Calculated properties

Formula & Symmetry & Case & Method & Remark & E$_{vac}$ − E$_{VBM}$ [eV] & experiment \\
\hline
ZnPbSeTe & - & lead-site indium in a sheet, 1 in 9 & r2SCAN meta-GGA & doubtful & 5.6 & - \\
(0 0 1) MoGe$_2$O$_6$ surface & C2/c & 10.6 Å film & HSEsol & doubtful: this k-mesh is coarse for a metal & 6.7 & - \\
In$_2$S$_2$Se & R$\bar{3}$m & isolated sheet, 2 layers & r2SCAN+D3(BJ) & doubtful: the cells may differ in a second way, such as a distortion that only some of them made, so their differences needn't come from the stated change & 6.8 & - \\
(11$\bar{2}$0) Zn$_2$Ba$_2$O$_2$SeTe surface & P3m1 & 4.2 Å film & r2SCAN meta-GGA & - & 4.5 & - \\
(0 0 1) rocksalt AgBr surface & Fm$\bar{3}$m & 14.2 Å film & HSE06@PBE & - & 6.4 & AgBr (Fm-3m): ionisation energy 6 eV (p-type) \\
ordered Mg$_{0.5}$Hg$_{0.5}$I & - & film, in (11$\bar{2}$0) orientation,, about 8 Å thick (on the ordered crystal's own axes) & HSE06+D3(BJ) & - & 5.3 & - \\
(1 0 1) AlNaH$_4$ surface & I4$_1$/a & 13.5 Å film & DFT-LDA & - & 5.7 & - \\
beta-BiFeO3 & Pnma & (100) surface, 11.1 Å film & r2SCAN+rVV10 & not the ground state & 5.3 & - \\
(1 0 0) ordered Ga$_{0.6}$Al$_{0.4}$Sb surface & C2 & 4.8 Å film & rev-vdW-DF2 & - & 4.6 & - \\
AgAl2CuTe4 & I-42m & (100) slab, 15.2 Å slab & r2SCAN meta-GGA & - & 5.3 & - \\
(0 0 1) Ba$_3$Si$_2$As$_4$ surface & C2/c & 9.7 Å film & HISS+SOC & - & 4.2 & - \\
(1 1 0) V$_2$Ca$_2$O$_7$ surface & C2/m & 16.7 Å film & MS1 & - & 6.9 & - \\
Sb$_6$S$_4$Te$_5$ & C2/m & isolated sheet, 2 layers & HSE06+D3 & - & 5.5 & - \\
(1 0 0) Hg$_2$MgTe$_3$ surface & Cmc2$_1$ & 13.7 Å film & HISS & - & 6.0 & - \\
roterbärite (BiPdCuSe$_3$) & - & (0 0 1)-oriented surface, 6.7 Å film & HSE06 hybrid DFT & - & 5.7 & - \\
At & Cmce & isolated sheet, 4 layers & HSE06+D3 & - & 6.1 & - \\